Computed values

According to PET-MAD-S 1.6 (machine-learned potential), a (010) slab of monoclinic copper germanium selenide (Cu2GeSe3) (No. 9) (6.0 Å slab) has a γ_surf of 0.37 J/m^2.
According to GGA-PBE, a substitutional sulfur impurity at the arsenic site in tetragonal Ga2InP2As (No. 119) (1/5 substitution) has a calculated max. energy gap near E_F of 0.514 eV and a calculated HOMO-LUMO energy gap ΔE_HL of 0.000 eV.
According to r²SCAN, a monoclinic indium aluminum gallium phosphide InAlGa2P4(010) slab (No. 8) (9.9 Å slab) has an electron affinity χ of 3.88 eV.
At the HSE06@PBE level, a 2D sheet of hexagonal WSTe (No. 186) (layer count 2) (remark: doubtful) shows an electron affinity χ of 2.75 eV.
At the SevenNet-0 (machine-learned potential) level, a monoclinic scandium copper indium oxide ScCu3In2O6(010) slab (No. 12) (9.8 Å slab) shows a γ_surf of 0.73 J/m^2.
According to vdW-DF-C09, the (100) surface of Cu3Se2 (P-421m) (12.5 Å film) has a work function of 5.55 eV.
At the DFT-LDA level, a neutral hafnium-site vacancy (site 1 of 3) in monoclinic Zr3Hf3CN5 (No. 8) (supercell of 36 atoms) shows an electronic density of states near the Fermi level (within about 0.4 eV) of 0.285 states/eV per atom.
At the PET-OMat-S+D3(BJ) (machine-learned potential) level, a substitutional thallium impurity at the cesium site in tetragonal ordered Cs0.5K0.5F (No. 123) (1/8 substitution) shows a substitution energy E_sub of 1.83 eV.
According to GGA-PBEsol, a trigonal ordered Sc0.5Al0.5N(11-20) slab (No. 156) (6.7 Å slab) has an E_vac − E_VBM of 4.45 eV.
According to GGA-PBE, the (11-20) surface of CaCd2P2 (P-3m1) (6.4 Å film) (remark: doubtful: it includes the strain energy of another functional's geometry) has a γ_surf of 0.75 J/m^2.
According to AM05, orthorhombic Ti2N2O (No. 36) (remark: doubtful) has a hole conductivity effective mass (directional harmonic mean) of 1.777 m₀.
At the GGA-PBEsol level, a neutral zinc-on-aluminum antisite in cubic Sc-Zn-Al compound Sc2ZnAl (No. 225) (32-atom host supercell, chemical potentials taken from the elemental phases) (remark: doubtful) shows a formation enthalpy of 0.18 eV.
According to revPBE, a tetragonal ordered Sc0.8In0.2N(110) slab (No. 139) (9.1 Å slab) has an electron affinity χ of 2.61 eV.
At the GGA-PBE level, a substitutional zinc impurity at the mercury site (site 2 of 2) in a sheet of Hg6Si2O7 (with 16.7% zinc) shows an electron affinity χ of 3.56 eV.
At the r²SCAN+rVV10 level, a trigonal Ge5Si(11-20) slab (No. 156) (8.1 Å film with H-terminated surfaces) (remark: doubtful: it includes the strain energy of another functional's geometry) shows a γ (relative to bulk and molecular H2) of 0.393 J/m^2.
According to r²SCAN, an orthorhombic rhenium cobalt boride ReCoB(100) slab (No. 62) (11.1 Å slab) (remark: doubtful: it includes the strain energy of another functional's geometry) has a γ_surf of 3.61 J/m^2.
According to PET-OMat-S (machine-learned potential), a trigonal ordered Ge0.75Si0.25(11-20) slab (No. 156) (5.9 Å film with H-terminated surfaces) has a γ (relative to bulk and molecular H2) of 0.200 J/m^2.
According to r²SCAN+SOC, a (10-10)-oriented film of tantalum mononitride (TaN) (~7 Å thick) has an electronic density of states near the Fermi level (within about 0.2 eV) of 0.362 states/eV per atom.
At the RPBE level, Bi substituting for Se (site 1 of 5) in TeSe5 (P1) (1 in 25) (remark: doubtful: it includes the strain energy of another functional's geometry) shows a substitution energy E_sub of 0.25 eV.
According to GGA-PBEsol, tetragonal thallium scandium aluminum fluoride Tl2ScAlF8 (No. 139) (remark: doubtful) has an average electron effective mass of 0.52 m₀.
According to r²SCAN+D3(BJ), a 2D sheet of trigonal SnSTe (No. 156) (layer count 2) has a cleavage energy of 0.31 J/m^2.
At the HSE06@PBE level, the (110) surface of zinc-blende BP (F-43m) (11.3 Å film) shows an electron affinity χ of 4.92 eV.
At the PBE+D3(BJ) level, monoclinic BiSbS3 (No. 8) shows a mean atomic volume of 24.2 A^3/atom.
At the PBE+D3(BJ) level, a 2D sheet of orthorhombic stannous oxide (SnO) (No. 31) (1 layer thick) shows an enthalpy of formation of -1.20 eV atom⁻¹.
According to DFT-LDA, a neutral selenium-site vacancy (site 1 of 3) in orthorhombic ordered GaSe0.75S0.25 (No. 44) (32-atom host supercell, chemical potentials taken from the elemental phases) (remark: doubtful: it includes the strain energy of another functional's geometry) has a formation enthalpy of 3.06 eV.
According to GGA-PBEsol, the (010) surface of IrCS4 (P21/c) (11.3 Å film) has a γ_surf of 0.63 J/m^2.
At the PET-OMat-S (machine-learned potential) level, Zr2TaC3 (P-3m1) shows a mean atomic volume of 12.4 A^3/atom.
At the optB88-vdW level, a tetragonal ordered Ge0.5Si0.5O2(100) slab (No. 113) (8.5 Å slab) shows an E_vac − E_VBM of 8.51 eV.
According to revTPSS, a 2D sheet of monoclinic ordered W0.5Mo0.5Te2 (No. 8) (layer count 3) has a calculated E_g^dir of 0.892 eV.
At the GGA-PBEsol level, a (11-20) film of ZnSiCS (about 8 Å thick (on the ordered crystal's own axes), with O for the outermost S) shows a calculated E_g^dir of 0.493 eV.
At the GGA-PBEsol level, a hexagonal Ti-Cu compound TiCu(11-20) slab (No. 187) (4.1 Å slab) shows a work function of 3.71 eV.
At the PW91 level, monoclinic Au-Cu-Sn compound Au3CuSn4 (No. 12) (remark: doubtful: it includes the strain energy of another functional's geometry) shows an enthalpy of formation of -0.04 eV atom⁻¹.